Simulation summary

Calculations on a 6-atom Cu cluster on Ru(0001), with a full layer of H in fcc hollows (minimum-energy configuration found, non-reacted with the surface) with RPBE (remark: the same calculation in r2SCAN+rVV10 missed its lab check; rests on an intact structure that is metastable against reacting with the surface) yield an energy to split into adsorbed clusters of 4 and 2 atoms of 0.68 eV.